First-principles data

a-HfO$_2$ functionalized with OH at 6.7 groups/nm², surface Hf atom (bonded to 6 O, and to 2 O of the adsorbate; 3.1 Å below the adsorbate-free surface's top heavy atom) beside reacted tBuCOOH (split into C5H9O2 (on Hf) and H (on O)), adsorption density 0.84 nm⁻² | r²SCAN ΔSCF on r²SCAN+rVV10 geometries (remark: its lab check passed, but had no case like this; one small patch, and a learned potential made the glass; its calibration, in a metal, may not carry over; other products may be lower; less sure for a transition metal in a compound) | Hf 4f7/2 XPS peak position on a binding-energy scale zeroed at the adsorbate-free surface's vacuum level and calibrated with one measured line: 20.94 eV